Calculated properties

1. gas-phase dissociative electron attachment e⁻ + SiMe2(OMe) → SiMe2 + OCH3⁻: PBE0-D3(BJ)//ωB97X-D3(BJ) (remark: not checked against measurements) thermochemical onset at 0 K 2.37 eV
2. dissociative attachment process e + SnFBr3 → Br + SnFBr2⁻ in the gas phase: B2GP-PLYP-D3(BJ)//ωB97X-D3(BJ) (remark: not checked against measurements) thermochemical onset at 0 K -1.11 eV
3. e + IrH2 → H + IrH+ + 2e (dissociative ionization, gas phase): CCSD(T)//ωB97X-D3(BJ) (remark: not checked against measurements) thermochemical onset at 0 K 11.84 eV
4. e + WO2(NH2) → O + WO(NH2)+ + 2e (dissociative ionization, gas phase): CCSD(T)//ωB97X-D3(BJ) (remark: not checked against measurements; a ground state's spin is unsure) thermochemical onset at 0 K 15.17 eV
5. the gas-phase dissociative electron attachment e⁻ + SeI → Se + I⁻: PBE0-D3(BJ)//ωB97X-D3(BJ) (remark: not checked against measurements) thermochemical onset at 0 K -0.84 eV
6. gas-phase dissociative ionization e⁻ + InH(OMe)2 → InH(OMe) + OCH3⁺ (rearranged) + 2 e⁻: r2SCAN-D4//ωB97X-D3(BJ) (remark: not checked against measurements) thermochemical onset at 0 K 10.29 eV
7. the gas-phase dissociative ionization e⁻ + SnCl(NH2)2 → SnCl(NH2)⁺ + NH2 + 2 e⁻: ωB97M-V//ωB97X-D3(BJ) (remark: not checked against measurements) thermochemical onset at 0 K 10.21 eV
8. gas-phase dissociative ionization e⁻ + CuCp(PF3) → Cu(PF3) + Cp⁺ + 2 e⁻: B2GP-PLYP-D3(BJ)//ωB97X-D3(BJ) (remark: not checked against measurements) thermochemical onset at 0 K 12.30 eV
9. gas-phase dissociative electron attachment e⁻ + SiCpMe → SiCp + CH3⁻: r2SCAN-D4//ωB97X-D3(BJ) (remark: not checked against measurements) thermochemical onset at 0 K 2.82 eV
10. the gas-phase ion-pair formation e⁻ + GeF(NH2)2 → Ge(NH2)2⁺ + F⁻ + e⁻: PBE0-D3(BJ)//ωB97X-D3(BJ) (remark: not checked against measurements) thermochemical onset at 0 K 8.59 eV
11. the gas-phase ion-pair formation e⁻ + SnMe2(CF3) → SnMe(CF3)⁻ + CH3⁺ + e⁻: B2GP-PLYP-D3(BJ)//ωB97X-D3(BJ) (remark: not checked against measurements) thermochemical onset at 0 K 9.84 eV
12. gas-phase DEA reaction Re(O)H + e⁻ → ReH + O⁻: ωB97M-V//ωB97X-D3(BJ) (remark: not checked against measurements; includes a large, rough spin-orbit shift; a ground state's spin is unsure) thermochemical onset at 0 K 4.73 eV